Calculated properties

[DFT (PBEsol)] LiCuO2 [#12], at 5 GPa: cell volume per atom = 9 Å3/atom
[DFT (PBE)] In3GaAl2N6 [#8], +1% biaxial strain in the (100) plane: m_e* = 0.12 m_e